According to BLYP, CaRh₂S₆ (P3̄1m) (remark: doubtful: the average over energy may be far from the value at the Fermi level itself, and can even change the other way) has a density of states within about 0.2 eV of the Fermi level of 0.456 states/eV per atom.